CdZn4Te5 (P3m1) was studied in r2SCAN meta-GGA, where its theoretical band-gap energy equals 1.40 eV.